| Compound | Symmetry | Case | Theory | Remark | Result |
|---|---|---|---|---|---|
| O5Ta2 | Cmmm | -3.6% equibiaxial strain in (001), other strain components zero | PET-MAD-S 1.6 (machine-learned potential) | - | energy relative to the unstrained structure 70.08 meV/atom; average in-plane stress (tensile positive) -25.21 GPa |
| Nb3S8Ta | P2/m | +1.5% equibiaxial strain in (001), other strain components zero | MACE-MPA-0 (machine-learned potential) | doubtful: it relaxed to a cell whose proportions differ from the given one's by over 8% | energy relative to the unstrained structure 5.773 meV/atom; average in-plane stress (tensile positive) 2.910 GPa |
| Si9Sn5 | R3m | [11-20] axis strained uniaxially by -2.4% | PET-OMAD-S (machine-learned potential) | - | energy relative to the unstrained structure 3.988 meV/atom; uniaxial tensile stress (negative in compression) -2.167 GPa |
| MoP | P-6m2 | -1.5% biaxial strain in the (0001) plane | PET-MAD-S 1.6 (machine-learned potential) | - | energy relative to the unstrained structure 6.923 meV/atom; average in-plane stress (tensile positive) -5.217 GPa |
| FeMnNi2 | C2/m | [100] axis strained uniaxially by +2% | MEAM (force field) | not the ground state | energy relative to the unstrained structure 2.966 meV/atom; uniaxial tensile stress (negative in compression) 4.076 GPa |
| Mo2S3Se | R3m | (0001) in-plane biaxial strain of -3% | MACE-MPA-0+D3(BJ) (machine-learned potential) | - | energy relative to the unstrained structure 36.55 meV/atom; average in-plane stress (tensile positive) -11.33 GPa |
| GeN2Zn | R3m | [0001] axis strained uniaxially by -2% | PBEsol | - | energy relative to the unstrained structure 4.241 meV/atom; uniaxial tensile stress (negative in compression) -5.757 GPa |
| HfN6Ti5 | C2/m | +1.6% strain along the [100] axis, no transverse cell relaxation | MACE-MPA-0 (machine-learned potential) | - | energy relative to the unstrained structure 3.616 meV/atom; uniaxial tensile stress (negative in compression) 7.070 GPa |
| CoMnSb4 | P2/m | +2% strain along the [100] axis, no transverse cell relaxation | MACE-MPA-0 (machine-learned potential) | - | energy relative to the unstrained structure 3.297 meV/atom; uniaxial tensile stress (negative in compression) 2.429 GPa |
| Ga2O3 | R-3 | [0001] axis strained uniaxially by -1.2% | PBEsol | - | energy relative to the unstrained structure 1.012 meV/atom; uniaxial tensile stress (negative in compression) -2.689 GPa |
| I2SSb2Se | Pmn2_1 | [010] axis strained uniaxially by -1.2% | MACE-MPA-0+D3(BJ) (machine-learned potential) | - | energy relative to the unstrained structure 0.384 meV/atom; uniaxial tensile stress (negative in compression) -0.329 GPa |
| Ge5SiN8 | I-4 | -1% biaxial strain in the (001) plane | PET-OMAD-S (machine-learned potential) | - | energy relative to the unstrained structure 1.706 meV/atom; average in-plane stress (tensile positive) -2.493 GPa |
| ZrTi4N5 | I4/m | -1.2% uniaxial strain along [100] | PET-MAD-S 1.6 (machine-learned potential) | - | energy relative to the unstrained structure 2.116 meV/atom; uniaxial tensile stress (negative in compression) -5.470 GPa |
| HfZrN2F2 | P-4m2 | +3% uniaxial strain along [110], other dimensions held | PBEsol | - | energy relative to the unstrained structure 13.23 meV/atom; uniaxial tensile stress (negative in compression) 12.94 GPa |
| HgS4Zn3 | Pm | +3% equibiaxial strain in (010), other strain components zero | PBEsol | - | energy relative to the unstrained structure 18.54 meV/atom; average in-plane stress (tensile positive) 4.510 GPa |
| GeO6Si2 | C222 | [001] axis strained uniaxially by +0.8% | PET-OMat-S (machine-learned potential) | - | energy relative to the unstrained structure 0.254 meV/atom; uniaxial tensile stress (negative in compression) 0.666 GPa |